{"formula": "CO2 precursor or reactant on an unpassivated α-Al2O3(0001) surface", "case": "molecular adsorbate, areal density 0.73 nm⁻²", "xc": "HSE06-D3//r2SCAN+rVV10", "adsorption energy (negative if bound) [eV]": -1.47}